First-principles data

* Ni2Si (nickel silicide) (space group Pnma), C atoms randomly occupying interstitial sites, 6.2 defects per 100 lattice sites, static lattice, directionally averaged: PBEsol + Kubo-Greenwood (remark: not checked against measurements) ρ0 73.1 micro-ohm cm, residual electrical resistivity normalized by defect concentration 12 μΩ cm per % of sites
* amorphous indium gallium zinc oxide with an atomic ratio of In:Ga:Zn = 2:1:3, O atom (bonded to 4 In and 1 Zn; 3.00 Å from the defect) at an O vacancy with one H 2.2 Å away (charge -1; as H on metal; the missing O was bonded to 1 Ga and 2 Zn; the metals nearest to the vacant site are In at 1.6 Å, In at 1.8 Å, Ga at 2.5 Å, Zn at 2.6 Å and Zn at 3.2 Å): DFT (r2SCAN) (remark: such values missed their lab check; a learned potential made the glass; the structure isn't a minimum in HSE06; metals trap two of the electrons, and in HSE06 such forms are almost never as stable as charge +1; includes a lasting rearrangement of the glass) electric quadrupole coupling constant C_Q of the O-17 nucleus -1.05 MHz, EFG asymmetry parameter η 0.72
* bare Rh(111), ordered monolayer of the phosphonic acid C18H39O3P (R-PO(OH)2 → RPO3H* + ½ H2, R = octadecyl), 4.6 molecules per nm², 2 per cell: optB88-vdW on rev-vdW-DF2 geometries (remark: not checked against measurements; noisy by about 0.05 eV) bare-surface work function Φ0 5.46 eV
* Co monomer on Mo(110) with a quarter of the first-layer atoms replaced by Au: transition-state theory on r2SCAN+rVV10 (remark: not checked against measurements; functionals disagree on its spin; the added element's arrangement is assumed; the prefactor is assumed, and may be tenfold off) kex per path, adatom ↔ surface atom (T = 25 °C) 1200 s⁻¹, kex per path, adatom ↔ surface atom (T = 100 °C) 93000 s⁻¹, kex per path, adatom ↔ surface atom (T = 250 °C) 1.3e+07 s⁻¹, kex per path, adatom ↔ surface atom (T = 400 °C) 2e+08 s⁻¹
* interstitial H in amorphous In-Ga-Sn-Zn oxide (In:Ga:Sn:Zn = 2:1:1:2), 145-atom sample no. 4: HISS (remark: a learned potential made the glass; the activation energy is too high, to judge by measurements on In-Ga-Zn oxides) long-range diffusion barrier relative to the most stable site, q = +1 1.51 eV
* LaAlO3 in non-crystalline form, reaction La-O + HBr → La-Br + H-O of one molecule with one La-O bond, one reaction site selected for a low transition state, bond length 2.79 Å, 6 O on the attacked La, 4 La on the leaving O, angles to that bond at O of 87°, 127° and 130°: r2SCAN+rVV10 (remark: a learned potential made the glass; other bonds change too; the molecule falls apart with no barrier; the attacked bond doesn't fully break) ZPE correction to the reaction energy (from the gas-phase molecule and pristine glass) 0.16 eV
* gas-phase ligand exchange CuI + Al(N(CH3)2)3 → Cu(N(CH3)2) + Al(N(CH3)2)2I: ωB97X-D3(BJ) d(Cu-I) for the reacting bond of reactant 1 2.37 Å, Mayer's bond order for the reacting copper-iodine bond in the first-listed reactant 1.04, Hirshfeld charge of Cu in the first reactant 0.36 e, length of the reacting Al–N bond in the second reactant 1.78 Å, Al–N Mayer bond order in the second reactant (reacting bond) 1.11, aluminum partial charge in reactant 2 (Hirshfeld scheme) 0.58 e
* reaction [CuBr(H2O)3] + Br⁻ ⇌ [CuBr2]⁻ + 3 H2O in aqueous solution: PBE0-D3(BJ)/SMD//B3LYP-D4 with no outer waters (remark: the same calculation in ωB97M-V/SMD missed its lab check; the method's mean absolute error on like measurements is 10.0 log units) log10 of the stability constant at 25 °C 13.7
* α-cristobalite SiO2(101) surface with 4.9 OCH3 groups per nm², C atom (in C2H6Al; bonded to 3 H and Al; one of 2 alike) of reacted AlMe3 (split into C2H6Al (on O) and C2H6 (with CH3 from the slab, with no bond to the surface)), surface coverage 0.61 nm⁻²: r2SCAN on r2SCAN+rVV10 geometries (remark: other products may be lower) ground-state Bader charge of C -0.65 e, atoms-in-molecules (AIM) charge on C with the core vacancy present and its charge counted -1.36 e, Bader electron gain ΔN of the adsorbate in response to core ionization (overestimates the transferred charge) 0.15, initial-state C 1s CLS range over like atoms (max − min) 0.08 eV
* N-covered Nb(110) at a coverage of 3.3 N atoms/nm², starting from the clean surface, removal of one surface atom as Nb(g), 0.92 nm² surface cell: rev-vdW-DF2//r2SCAN+rVV10 (remark: not checked against measurements; an upper bound) removal energy of the most easily removed site found, with surface species providing any ligands 8.56 eV
* ordered AlSb0.125As0.875 (space group F-43m), point defect Se_As, ordered-alloy host, Wyckoff position 24g, coordinated by 4 Al atoms (mean bond length 2.47 Å): DFT (r2SCAN) Bader charge of the Se atom in charge state +1 -1.58 e
* free-standing wurtzite (P6_3mc) AlN(0001) slab with 7 cation layers, 2×2 lateral cell, 3 adsorbed OH⁻ on the positive polar face and 3 H⁺ on the negative one, 1 Y on Al sites per 33 Å² in the first cation layer of the positive face: r2SCAN+rVV10 (remark: not checked against measurements; includes a lasting rearrangement of the host) mean Y ECoN 5.5, mean Y–ligand bond length 2.322 Å, average net Bader charge per Y atom 2.16 e, mean change of the bond vectors well away from the dopants 0.00 Å
* Ru in place of Ti at the (131) twin boundary in C54-phase TiSi2, 2.74 solute atoms per square nanometre, a-axis shortest, c-axis longest: PBEsol + Landauer transport (remark: the same calculation in r2SCAN missed its lab check on pure metals' clean boundaries; may not be converged) ΔRA relative to the clean boundary 0.81 fΩ m², area-normalized resistance 2.73 fΩ m², average electron reflection coefficient 62.9 %, Landauer conductance per unit cross-sectional area 0.2306 ×10¹⁵ S/m²
* diamond cubic Si (space group Fd-3m), nearest-neighbor Na_i–Pt_Si pair, charge 0, spin 1/2, about C1 symmetry, nucleus: Si with 4 Si at 2.33 to 2.36 Å, 3.96 Å from the atom with the most spin: r2SCAN on HSE06 geometries (remark: the ground state is unsure) ∫(ρ↑ − ρ↓) dV over the atom's Voronoi cell 0.032 electrons
* bixbyite In2O3 (space group Ia-3), C on In's site, C2-symmetric In site, charge +1, C relaxed off the site, like an interstitial beside a vacancy: r2SCAN + T-matrix (remark: not checked against measurements; the defect's scattering is probably a little low; a charged defect's resonance can depend on the cell's size; rough, as an atom is too loosely held to be harmonic) minimum resonant phonon-scattering frequency, sharp or broad, from the phase shifts δ(ω) 2.3 THz
* ordered GeSe0.75S0.25 (space group P-1), point defect Rh_Ge, ordered alloy, Wyckoff 2i, site coordination 1 S + 2 Se, d_avg = 2.53 Å: hybrid DFT (HSE06) (remark: a lower state may be missing; a charge may not be stable) emission bandwidth at 300 K for hole capture by a center of charge -1 0.34 eV
* the reaction Hf(NH)I3* + H* → Hf(NH)I2* + HI* on Hf/N-terminated HfN(100): harmonic transition-state theory on r2SCAN+rVV10//rev-vdW-DF2 (remark: the same calculation in rev-vdW-DF2 missed its lab check on barriers; freeing the products takes more than this barrier; a reactant or product has no intact minimum) base-10 logarithm of the per-site forward rate constant in s⁻¹ at 200 °C and unit coverages -21.6, base-10 logarithm of the per-site forward rate constant in s⁻¹ at 300 °C and unit coverages -15.5, base-10 logarithm of the per-site forward rate constant in s⁻¹ at 400 °C and unit coverages -11.2
* isolated Fe adatom at the A step of stepped Au(111) (square microfacet): transition-state theory on r2SCAN+rVV10 (remark: this method missed its lab check on barriers; the adatom is metastable, as it's lower once it enters or rearranges the surface) per-path rate constant for interlayer hopping down the step at 25 °C 31000 s⁻¹, per-path rate constant for interlayer hopping down the step at 100 °C 1.3e+06 s⁻¹, per-path rate constant for interlayer hopping down the step at 250 °C 8.8e+07 s⁻¹, per-path rate constant for interlayer hopping down the step at 400 °C 9.2e+08 s⁻¹
* the reaction CF2C(O)CHC(CF)O* → CC(O)CHC(CF2)O* + F* on Al/Cu-terminated η2-CuAl(001) (axes b < c < a): harmonic transition-state theory on r2SCAN+rVV10//rev-vdW-DF2 (remark: the same calculation in rev-vdW-DF2 missed its lab check on barriers) log10 of the forward rate constant in s⁻¹ at 200 °C 8.9, log10 of the forward rate constant in s⁻¹ at 300 °C 9.6, log10 of the forward rate constant in s⁻¹ at 400 °C 10.2, log10 kb (s⁻¹ per site, unit coverages) at 300 °C -13.7
* Cl-covered Co(0001) at a coverage of 9.5 Cl atoms/nm², starting from the clean surface, removal of one surface atom as CoCl3(g), 0.63 nm² surface cell: r2SCAN+rVV10 (remark: not checked against measurements; an upper bound) removal energy of the most easily removed site found, with surface species providing any ligands 4.52 eV
* I* on Si-terminated PtSi(011), axes b < a < c, pre-covered by 3.8 CH3*/nm², surface cell area 1.58 nm²: rev-vdW-DF2 (remark: this method missed its lab check on clean surfaces) adsorption energy E_ads (negative = bound) -2.83 eV, ΔE_ads relative to the clean surface (positive = weaker adsorption) -0.10 eV
* Ni(111) carrying one adatom, reaction NiCl2* + N2H4(g) → NiCl2(N2H4)* at the added Ni atom (originally bonded to 3 Ni), 1.30 nm² surface cell: RPBE//r2SCAN+rVV10 (remark: not checked against measurements; a state may be metastable) ΔE of ligand uptake -0.43 eV
* In-Ga-O in the amorphous phase (In:Ga at. ratio 1:5), O atom (bonded to 4 Ga; 3.81 Å from the defect) at interstitial H (charge +1; as a hydroxyl; nearest metals Ga at 2.4 Å, Ga at 2.5 Å, Ga at 2.6 Å, Ga at 3.0 Å and Ga at 3.4 Å): LAK on r2SCAN geometries (remark: such values missed their lab check; a learned potential made the glass) electric quadrupole coupling constant C_Q of the O-17 nucleus 2.43 MHz
* V_O near the SiO2/4H-SiC(1-100) interface, at a depth of 2.0 Å in amorphous SiO2 from interface 1, 2-fold coordinated by Si: DFT (r2SCAN) (remark: one site in one model; one charge is only metastable; a nearby site is lower; a lower state of another sort isn't counted; the carrier is trapped on other atoms nearby; the same calculation in HSE06 missed its lab check) 0/-1 CTL referenced to the 4H-SiC VBM 2.81 eV, -1/-2 CTL referenced to the 4H-SiC VBM 3.92 eV
* Ti2AlN (titanium aluminum nitride) (space group P63/mmc), K diffusing by the vacancy mechanism, substitutional on the Al site, paired with V_Al: optB86b-vdW on r2SCAN geometries (remark: not checked against measurements; activation energies built on it missed their lab check) Em in the (001) plane 1.02 eV, highest saddle-point energy for solute jumps, relative to the most stable solute–vacancy pair 1.02 eV
* InAlP2 (space group P-4m2), Sb on In's site: G0W0@r2SCAN + r2SCAN relaxation energies (remark: not converged with the cell's size; not checked against measurements) (1+/2+) level relative to the valence band maximum 1.01 eV, (0/1+) level relative to the valence band maximum 1.45 eV
* SiH3SiH2SiH2 on Ni/Si-terminated NiSi(111) + 0.6 iPr-dad/nm² precoverage, 1.54 nm² cell, iPr-dad: 1,4-diisopropyl-1,4-diazabutadiene: optB88-vdW//rev-vdW-DF2 (remark: the same calculation in rev-vdW-DF2 missed its lab check on clean surfaces; the clean surface's cell may differ in width) ΔE_ads relative to the clean surface (positive = weaker adsorption) -0.13 eV
* GeSe in non-crystalline form, reaction Ge-Se + HCl → Ge-Cl + H-Se of one molecule with one Ge-Se bond, for a representative 2.4 Å Ge–Se bond, attacked Ge coordinated by 2 Se and 2 Ge, leaving Se by 2 Ge, Ge–Se–Ge angle 96°: r2SCAN on r2SCAN+rVV10 geometries (remark: not checked against measurements; a learned potential made the glass) encounter complex energy relative to the infinitely separated molecule and glass 0.33 eV
* baddeleyite-type HfO2, nearest-neighbor Cu_i–In_Hf pair, charge -1, spin 1/2, about C1 symmetry, nucleus: O with 1 Cu at 1.97 Å, 2 Hf at 2.07 to 2.12 Å and 1 In at 2.20 Å, 1.97 Å from the atom with the most spin: r2SCAN on HSE06 geometries (remark: this charge is never the stable one; in a test radical the isotropic part was over 25% off the all-electron value) isotropic ¹⁷O HFCC -37.3 MHz, ¹⁷O dipolar hyperfine coupling T (A∥ = a_iso + 2T) -13.4 MHz
* Si2H6* dissociation to 2 SiH3* on NbSi2(10-12) (Si-terminated) with a preadsorbed N(CH3)2 coverage of 3.9 nm⁻², surface cell area 1.53 nm²: harmonic transition-state theory on r2SCAN+rVV10//rev-vdW-DF2 (remark: the same calculation in rev-vdW-DF2 missed its lab check on clean surfaces' barriers; the layer rearranges into a higher form than its reference, and a lower one may exist; an earlier saddle may be higher) log10 kb (s⁻¹ per site, unit coverages) at 300 °C 7.3, log10 γ (reaction probability per gas-phase collision with the surface, no blocking by the layer, 300 °C) -1.6
* zinc-blende AlP (space group F-43m), B on P's site, neutral, 2 unpaired electrons: hybrid DFT (HSE06) (remark: rough, as its electronic state depends on the k-points) minimum boron–aluminum separation r_min 2.19 Å, boron–aluminum separation for the 2nd to 3rd closest neighbouring aluminum atoms 2.22 Å, B–Al distance (4th nearest Al atom) 2.27 Å
* a single Pb adatom on Pt(111): transition-state theory on PBEsol with r2SCAN+rVV10's prefactor (remark: the same calculation in r2SCAN+rVV10 missed its lab check on barriers; only a scale, as the barrier is under 3 kT) adatom hop rate per path along the easy diffusion direction at 250 °C 5.9e+10 s⁻¹, adatom hop rate per path along the easy diffusion direction at 400 °C 1.1e+11 s⁻¹